Computed values

diamond cubic Si, complex of the N interstitial and Te at a substitutional site, charge +1, Cs symmetry, local vibrational mode: the 2nd highest of 3
functional: RPBE at r2SCAN's lattice
ω_harm (64-site cell, 1 k-point): 672 cm-1

β-Si3N4(0001) with surface densities of 6.0 nm⁻² for NH2 and 6.0 nm⁻² for NH, band of the C-H stretch of CH3 bonded to N (the lower in wavenumber of 2 such; 2 modes per cell) at the reacting site after the step N-H* + SiMe3(NMe2) → N-SiMe2(NMe2)* + CH4, 1.5 nm² cell
functional: r2SCAN+rVV10
remark: such values missed their lab check in r2SCAN+rVV10; the product may have lower forms
intensity-weighted mean harmonic frequency: 2926 cm-1
anharmonic vibrational frequency in the Morse approximation: 2800 cm-1
harmonic frequency of the deuterated isotopologue (D replacing H): 2110 cm-1

α-cristobalite SiO2(101) with 4.9 single silanols per nm², band of the bend of OH bonded to Si (the 3rd highest in wavenumber of 3 such; 2 modes per cell) at the reacting site after the step Hf-O-H* + ZrCl4 → Hf-O-ZrCl3* + HCl (earlier: HfCl4 binds at O-H and loses Cl as HCl, then H2O replaces the grafted group's Cl with OH, releasing HCl (three times)), 1.6 nm² cell
functional: rev-vdW-DF2
remark: such values missed their lab check in r2SCAN+rVV10; the product may have lower forms; less sure, as it couples to atoms that were held
intensity-weighted mean harmonic frequency: 859 cm-1

hydroxylated monoclinic HfO2(-111) slab carrying 2.3 bridging and 2.3 terminal OH groups per square nanometer, band of the bend of OH bonded to two Hf (the highest in wavenumber of 4 such; one mode per cell) at the reacting site after the step O-H* + Hf(OMe)4 → O-Hf(OMe)3* + MeOH, 1.3 nm² cell
functional: DFT (PBEsol)
remark: such values missed their lab check in r2SCAN+rVV10; the product may have lower forms
harmonic frequency ω: 1090 cm-1

zinc-blende GaAs, complex of the H interstitial and a B atom occupying a Ga lattice site, charge 0, C3v symmetry, local vibrational mode: the highest of 4, mainly a stretch of B-H
functional: PBEsol at r2SCAN's lattice
ω_harm (64-site cell, 1 k-point): 1850 cm-1

AlN(10-10), with one F on each top Al and one H on each top N, band of the antisymmetric Al-N stretch of NH bonded to three Al (mixed with the skeletal bend at NH bonded to three Al; skeletal bend at Al bonded to F and three N; 7 modes per cell), 0.9 nm² cell
functional: rev-vdW-DF2
intensity-weighted mean harmonic frequency: 643 cm-1

(0001)-oriented α-Al2O3 with a hydroxylated surface (15.3 bridging OH sites/nm²), band of the O-H stretch of weakly hydrogen-bonded OH bonded to two Al (2 modes per cell) at the reacting site after the step O-H* + SiMe3(NMe2) → O-SiMe3* + HNMe2, 1.4 nm² cell
functional: DFT (PBEsol)
remark: such values missed their lab check in r2SCAN+rVV10; the product may have lower forms
intensity-weighted mean harmonic frequency: 3716 cm-1

gaseous CI2⁺, doublet, cation of: diiodomethylene
functional: ωB97X-D3(BJ)
harmonic wavenumber of normal mode 1 of 3 in order of increasing frequency: 146 cm-1
harmonic wavenumber of normal mode 2 of 3 in order of increasing frequency: 437 cm-1
harmonic wavenumber of normal mode 3 of 3 in order of increasing frequency: 986 cm-1

anatase TiO2 (I41/amd), interstitial H next to interstitial H, charge +2, C2h symmetry, local vibrational mode: the 3rd highest of 4, shared by the defect's H and H
functional: PBEsol at r2SCAN's lattice
harmonic frequency ω: 891 cm-1

4H-SiC (P63mc), interstitial O next to interstitial O, 4H polytype, charge 0, Cs symmetry, local vibrational mode: the 3rd highest of 4, mostly of atoms other than the defect's O and O
functional: RPBE at r2SCAN's lattice
remark: may lie within the host's longitudinal optical band
harmonic frequency ω: 977 cm-1

InGaZnO4 (P2/m, No. 10), complex of the H interstitial and an Al atom occupying a Ga lattice site, Ga and Zn ordered in rows, charge +1, C1 but nearly Cs symmetry, local vibrational mode: the 3rd highest of 4
functional: DFT (r2SCAN)
remark: its lab check passed, but had no case like this; may lie within the host's longitudinal optical band
harmonic frequency ω: 739 cm-1
harmonic wavenumber with deuterium substituted for the hydrogen atom of the defect: 736 cm-1

C (Fd-3m), vacancy of C next to interstitial H, charge -1, C3v symmetry, local vibrational mode: the highest of 2, mainly a stretch of C-H
functional: RPBE at r2SCAN's lattice
harmonic frequency ω: 3031 cm-1

bixbyite In2O3 (Ia-3, No. 206), complex of a N atom occupying an O lattice site and a C atom occupying an O lattice site, charge +3, C1 symmetry, local vibrational mode: the 3rd highest of 7
functional: PBEsol at r2SCAN's lattice
remark: its lab check passed, but had no case like this
harmonic frequency ω: 989 cm-1

otherwise hydrogen-terminated Ge(110) surface, band of the bend of GeH bonded to three Ge (2 modes per cell) at the reacting site before the step SiH4(g) → SiH3* + H* (at two bonded surface atoms (bare Ge and bare Ge)), 1.4 nm² cell
functional: DFT (PBEsol)
intensity-weighted mean harmonic frequency: 545 cm-1